[DFT (PBEsol)] epsilon-iron monosilicide (space group P213), Li_Si center, 1 in 16 (remark: doubtful: the moment doesn't fit the electron count, so bands are partly filled on this k-mesh): net μ_spin per cell = 3.295 μ_B, largest atomic spin magnetic moment = 0.760 μ_B